DFT results

crystal; system; functional; remark; log10 of the rate constant of the reaction from the adsorbed state in s⁻¹ (250 °C)
2×1-reconstructed Si(100) with both atoms of each dimer terminated by one H apiece; reaction Si-H* + Ru(PhEt)(Et-chd) → Si-Ru(Et-chd)(PhEt·H)* (Ru(PhEt)(Et-chd) = (1-ethyl-1,4-cyclohexadiene)(ethylbenzene)ruthenium), supercell area 1.18 nm², p_gas = 10 Pa; transition-state theory on HSE06-D3(BJ)//r2SCAN+rVV10; "r2SCAN+rVV10 missed its lab check on sticking probabilities; a higher saddle may lie on the way; a lower path may exist; crowded by its periodic images; with estimated vibrations"; 0.5
amorphous TiO2 with 4.1 OH per nm²; "reaction [C6H6N]* + Ru(tmm)(CO)3 → [C6H6N]Ru(tmm)(CO)2* + CO (Ru(tmm)(CO)3 = tricarbonyl(trimethylenemethane)ruthenium) at a full inhibitor layer of aniline (bound by aniline + OH* → C6H6N* + H2O; 2.7 per nm²), 1.46 nm² cell, gas at 10 Pa"; transition-state theory on optB88-vdW//r2SCAN+rVV10; "not checked against measurements; an unconfirmed saddle; one patch of a glass that a learned potential made; with estimated vibrations"; -4.6